Calculated properties

Formula  Space group  Theory  Remark  Enthalpy of formation [eV per atom]
ordered Sc₀.₅Ga₀.₅N  #10  DFT-PBEsol  -  -1.10
Hf2GaC  P63/mmc  DFT-r2SCAN  -  -0.87
Ce₂TiAlO₆  #148  MACE-MPA-0 (machine-learned potential)  -  -3.30
ordered GeS₀.₅Se₀.₅  #166  DFT (LDA)  -  -0.28
La₂Br₄ICl  #38  DFT-HSE06  doubtful: it relaxed to a cell whose proportions differ from the given one's by over 8%  -2.26
Ti5Pd  P4/mmm  DFT-HSE06  -  -0.20
Y₂AgAuTe  #187  TM  -  -0.74
ordered ZnS₀.₈Te₀.₂  #160  rev-vdW-DF2  doubtful: it includes the strain energy of another functional's geometry  -0.76